Calculated properties

Calculations on SnGeSi14 [Cm] with r²SCAN yield a lattice constant a of 6.764 Å, a lattice constant b of 3.906 Å and a lattice constant c of 25.66 Å.

With HSE06, we obtain for a neutral vacant Ge site in YRhGe [Pnma] (24 atoms per supercell) a density of states within about 0.4 eV of the Fermi level of 0.416 states/eV per atom.

With LDA, we obtain for a (100) film of PdZrSb2 (about 8 Å thick (on the ordered crystal's own axes), with As for the outermost Sb) a work function of 4.52 eV.

Calculations on SrAu₂Zn₂ [Cmme] with r²SCAN yield a density of states within about 0.4 eV of the Fermi level of 0.403 states/eV per atom.

With HSE06, we obtain for a neutral vacant S site in CaMnOS [Cmc2₁] (pure-element reservoirs, 32-atom supercell) (remark: not the ground state) a formation energy of 4.26 eV.

With PBEsol, we obtain for YScCu(1 0 0) [P4/nmm] (11.1 Å thick film) a work function of 3.08 eV.

Calculations on an In atom occupying a Si lattice site (site 2 of 3) in Y₂RuIr₃Si₄ [C222] (1/12 substitution) with r²SCAN yield a lattice constant a of 5.896 Å, a lattice constant b of 5.917 Å, a lattice constant c of 9.686 Å, a mean distance from the doped site to its 4 nearest neighbours of 2.609 Å and a change in volume per atom of 1.891 %.

With PBEsol, we obtain for a (110) film of Mg₃Zn₂In (ca. 9 Å thick, in the ordered crystal's own setting, outermost Mg sites occupied by Ag) (remark: doubtful) a density of states within about 0.2 eV of the Fermi level of 0.428 states/eV per atom.